Simulation summary

Calculations on Li2CuAs (P63/mmc) with r²SCAN yield a bulk modulus of 57 GPa.
With r²SCAN, we obtain for Ga3AlP4 (P-43m) a bulk modulus of 88 GPa.